With r2SCAN meta-GGA, we obtain for Sr$_3$Ra$_3$Te$_2$O$_4$ [P$\bar{1}$, triclinic] (remark: without LO-TO splitting) a top optical phonon of 430 cm⁻¹.

Calculations on GaSc$_3$O [Pm$\bar{3}$m, cubic] with WC yield a volume of 16 Å³ per atom.

With DFT-LDA, we obtain for HfSnS2Te2 [P3m1] (+3% uniaxial strain along [11-20]) a theoretical band gap of 0.0 eV.

With DFT (PBEsol), we obtain for MoSiN$_2$ [P3m1, trigonal] an elastic constant C13 of 146.4 GPa, an elastic constant C33 of 530.7 GPa, an elastic constant C44 of 136.8 GPa, a Poisson's ratio (Hill average) of 0.310, a longitudinal speed of sound in a polycrystal of 8.434 km/s and a transverse speed of sound in a polycrystal of 4.422 km/s.

Calculations on RbCdIrBr4Cl2 [C2] (+1.2% biaxial strain in the (100) plane) with r2SCAN meta-GGA yield an energy relative to the unstrained cell of 0.656 meV/atom and a mean in-plane stress, positive in tension of 0.263 GPa.

Calculations on HfSH2 [Pmn21] with DFT (PBEsol) yield a volume of 11 Å³ per atom.

Calculations on LaPt2Sn [R-3m] with r2SCAN+SOC yield a volume of 23 Å³ per atom.

With r2SCAN meta-GGA, we obtain for WTa [P2$_1$/m, monoclinic] an electron-phonon coupling constant λ of 0.439 and an electrons' mean free path at 300 K of 9.382 nm.

Calculations on ZnMoNb$_2$ [P4/mmm, tetragonal] with MS0 (remark: doubtful) yield a mean Fermi velocity of 4.065 10⁵ m/s.

Calculations on Sb$_3$GaS$_4$Te$_2$ [Cm, monoclinic] (at the lattice parameters of In$_3$GaS$_4$Te$_2$) with r2SCAN meta-GGA yield a mean distance to the nearest neighbour of 2.479 Å and a mean distance from the Sb site to its 4 nearest neighbours of 2.790 Å.

With rSCAN, we obtain for SrAu4In [F-43m] an energy of formation of -0.4 eV per atom.

Calculations on ZnHg$_2$Mg$_3$S$_6$ [P3m1, trigonal] with PET-OMAD-S (machine-learned potential) yield a bulk modulus of 59 GPa.